First-principles data

Within TASK, Cd3ZnTe4 in Pmm2 is found to have a mh* (harmonic average over directions) of 0.267 m₀.
tetragonal Na2RbTeF in P4/mmm was studied in DFT-PBEsol, where its mh* (harmonic average over directions) equals 0.647 m₀, its GH equals 14.10 GPa, its polycrystalline Young's modulus (Hill) equals 35.78 GPa, its elastic stiffness coefficient c11 equals 41.21 GPa and its elastic stiffness coefficient c12 equals 27.26 GPa.
Within DFT-PBEsol, monoclinic PbSbO2I in P21/m is found to have a mh* (harmonic average over directions) of 1.141 m₀, a GH of 9.69 GPa, a polycrystalline Young's modulus (Hill) of 26.54 GPa, a Poisson's ratio (Hill) of 0.369, a polycrystalline longitudinal sound velocity of 2.604 km/s and a transverse elastic wave velocity in the polycrystal of 1.188 km/s.
Within DFT (LDA), rhombohedral Li2RbSb in R-3m is found to have a mh* (harmonic average over directions) of 0.263 m₀.
Within DFT-PBEsol, Cu2MgSiS4 in Pc (remark: doubtful) is found to have a mh* (harmonic average over directions) of 0.798 m₀.
Within DFT-r2SCAN, Rb2BiOF5 in I4mm (remark: doubtful: two programs disagree under PBEsol) is found to have a mh* (harmonic average over directions) of 3.989 m₀.
cubic RhZrP in F-43m was studied in BLYP, where its mh* (harmonic average over directions) equals 0.362 m₀, its GH equals 51.82 GPa, its polycrystalline Young's modulus (Hill) equals 138.8 GPa, its elastic stiffness coefficient c11 equals 191.9 GPa and its elastic stiffness coefficient c12 equals 120.0 GPa.
orthorhombic Ba4SbBr5 in Immm was studied in vdW-DF-cx, where its mh* (harmonic average over directions) equals 0.569 m₀.
orthorhombic Fr2Se2S in Cmc21 was studied in DFT-PBEsol (remark: doubtful), where its mh* (harmonic average over directions) equals 3.199 m₀.
tetragonal ordered Mg0.5Zn0.5BeS2 in P-42m was studied in mBEEF, where its mh* (harmonic average over directions) equals 0.578 m₀.
Within AM05, triclinic TaAg2AsO6 in P-1 is found to have a mh* (harmonic average over directions) of 2.458 m₀.
Within DFT-HSE06, Li2MgBrCl3 in Amm2 (remark: doubtful) is found to have a mh* (harmonic average over directions) of 0.915 m₀.
Rb2ZrCl4Br2 in I4/mmm was studied in AM05 (remark: doubtful), where its mh* (harmonic average over directions) equals 1.421 m₀.
Within DFT-r2SCAN, tetragonal MgSrO2 in P4/nmm (remark: doubtful) is found to have a mh* (harmonic average over directions) of 1.465 m₀.
Al2AsSb in Pmm2 was studied in TASK, where its mh* (harmonic average over directions) equals 0.298 m₀.
rhombohedral SrNa2GeBr6 in R3 was studied in MVS (remark: doubtful), where its mh* (harmonic average over directions) equals 3.288 m₀.